formula & system & functional & remark & result \\
\hline
amorphous gallium zinc oxide with an atomic Ga:Zn ratio of 5:1 & O atom (bonded to 2 Ga and 1 Zn; 3.67 Å from the defect) at interstitial H (charge -1; as H on metal; nearest metals Ga at 1.6 Å, Ga at 2.3 Å, Ga at 2.8 Å, Ga at 2.9 Å and Zn at 3.0 Å) & LAK on r2SCAN geometries & such values missed their lab check; a learned potential made the glass; usually not the lowest form at this charge & ¹⁷O quadrupolar coupling constant C_Q 4.92 MHz \\
Co(PF3)4 adsorbed on Si-terminated CoSi2(111) precovered with 6.1 Si per nm² & 1.49 nm² cell & rev-vdW-DF2 & this method missed its lab check on clean surfaces; the surface itself rearranges & E_form using solid Co and HF, PH3 and H2 gases as references -8.92 eV; ΔE_ads relative to the clean surface (positive = weaker adsorption) -1.28 eV \\
Si-N bond scission by aqueous H3PO4 in Si(OH)3-NHSi(OH)3 (a model cluster for Si3N4) & with 3 extra explicit water molecules and 1 M etchant, via an associative route other than the lowest route identified & ωB97M-V/SMD//B3LYP-D4 & this method missed its lab check; ωB97M-V's Si-N barriers are far below those from measured etch rates & activation free energy at 25 °C (largest rise from the reactants or any earlier minimum) 34.2 kJ mol⁻¹ \\
m-zirconium oxide & yttrium substitutional on zirconium, charge +1, spin 1, about C1 symmetry, nucleus: Y with 7 O at 2.17 to 2.37 Å, part of the defect, 2.37 Å from the atom with the most spin & r2SCAN on HSE06 geometries & a lower, rearranged state exists & net spin within the atom's Voronoi cell -0.007 electrons \\
reaction Ni(CH2CHCH2)(Cp)* → Ni(cyclo[CCHCHCHCH])(CH2CHCH2)* + H* on Ni-terminated δ-Ni2Si(100) (axes b < a < c) precovered with 7.6 H per nm² & simulation cell of 1.05 nm² in the surface plane & optB88-vdW//rev-vdW-DF2 & the same calculation in rev-vdW-DF2 missed its lab check on clean surfaces' barriers; the layer rearranges into a higher form than its reference, and a lower one may exist; an adsorbate's ring lies on the surface, and has nearly left its metal; DFT didn't follow the whole path & activation barrier relative to the adsorbed reactant 1.31 eV \\
H3PO4-aided aqueous hydrolysis of Si-O in Si(CF3)(OH)2-OSiH3, a cluster model of a low-κ film or a silane monolayer & plus 3 explicit H2O, etchant conc. 1 M, proceeding associatively & ωB97M-V/SMD//B3LYP-D4 & this method missed its lab check & activation free energy at 25 °C (largest rise from the reactants or any earlier minimum) 54.1 kJ mol⁻¹; log₁₀(k_TST/s⁻¹) per bond (25 °C, [etchant] = 1 M) 3.3; per-bond log_10(k_TST/L mol⁻¹ s⁻¹) at 25 °C in the dilute limit 3.3 \\
clean Si(001)-(2×1) under +3.0% biaxial strain & reaction N (adatom) + Si (top layer) → N (top layer) + Si (adatom) (incorporation of an adatom), 2.51 nm² slab cell & rev-vdW-DF2//r2SCAN+rVV10 & not checked against measurements; a bare dimer is flat rather than buckled in some state; its electronic state is in doubt; on this stretched face a flat dimer may be lower & incorporation energy (negative if favorable) 0.25 eV \\
single tantalum adatom at a close-packed step of Pt(100) & - & transition-state theory on PBEsol with r2SCAN+rVV10's prefactor & the same calculation in r2SCAN+rVV10 missed its lab check on barriers; the adatom is metastable, as it's lower once it enters or rearranges the surface & rate constant k(25 °C) per path for terrace hops 5.2e-23 s⁻¹; rate constant k(100 °C) per path for terrace hops 5e-16 s⁻¹; rate constant k(250 °C) per path for terrace hops 4.5e-08 s⁻¹; rate constant k(400 °C) per path for terrace hops 0.0011 s⁻¹ \\